Computed values

Compound & Symmetry & System & Functional & Remark & Result \\
\hline
SrMn2F6 & P-31m & - & r2SCAN+rVV10 & - & largest local magnetic moment (spin contribution) 4.439 μB \\
Cu$_{7}$Ag & - & (100)-oriented film, t ≈ 7 Å, outermost Ag atoms replaced with Ti & PBEsol & - & electronic density of states near the Fermi level (within about 0.2 eV) 0.529 states/eV per atom \\
Ni$_{5}$Co & P4/mmm & - & HSE06 & doubtful: the run may have ended in a false, metastable or unconverged electronic or spin state & net spin moment 0.97 μ_B/atom \\
TmNi4In & F-43m & neutral Tm vacancy, 24-atom cell & r²SCAN & - & DOS spin polarization near E$_{F}$ -38.52 %; largest local magnetic moment (spin contribution) 1.703 μB \\